Calculated properties

PBEsol predicts that a (100) film of HfGeTe (about 10 Å thick, with Sn for the outermost Ge) has an average nearest-neighbour interatomic distance of 2.843 angstrom, a thickness t measured between outermost atomic centres of 8.212 angstrom and a nearest-neighbour distance from a substitution site to the rest of the slab of 2.886 angstrom. r2SCAN gives a Pd3V(111) slab (Pm-3m, No. 221) (11.1 Å film) an average nearest-neighbour interatomic distance of 2.657 angstrom, a film thickness (nucleus to nucleus) of 8.967 angstrom and a smallest interatomic separation of 2.631 angstrom. r2SCAN predicts that a SnZr2(10-10) slab (P63/mmc, No. 194) (8.7 Å film) has an average nearest-neighbour interatomic distance of 2.909 angstrom, a film thickness (nucleus to nucleus) of 7.531 angstrom and a smallest interatomic separation of 2.870 angstrom. HSE06 predicts that the (11-20) surface of KNCO (R3m) (10.4 Å film) has an average nearest-neighbour interatomic distance of 1.580 angstrom, a film thickness (nucleus to nucleus) of 8.286 angstrom and a smallest interatomic separation of 1.180 angstrom.